DFT results

sinoite (Si₂N₂O), Ar diffusing interstitially, path: the lowest for long-range travel along one line, charge 0 / r2SCAN (remark: not checked against measurements) / activation barrier for hopping: 0.81 eV / volume of migration, defined as +∂Em/∂p: 1.5 Å^3 / strain derivative of the migration barrier for biaxial strain in the (001) plane (tensile positive): -58 meV/% / strain coefficient of the migration energy under uniaxial tension along [100]: 3 meV/%
diffusion of the pair of substitutional Cl and a vacancy on Al sites along the Σ3 (112)[1-10] symmetric tilt grain boundary in CsCl-type IrAl / r2SCAN (remark: not checked against measurements) / barrier height for diffusive migration along [1-10]: 2.57 eV / barrier height for diffusive migration along [11-1]: 3.46 eV / lowest-direction migration energy relative to bulk: 0.10 eV / migration barrier in the easiest direction minus the bulk's, plus the segregation energy: -0.33 eV